DFT results

According to rVV10, S4Se2Sn2Ti (P-3m1) (remark: doubtful: the gap is so narrow that the bands may be inverted) has a hole effective mass (harmonic mean over directions) of 0.814 m₀.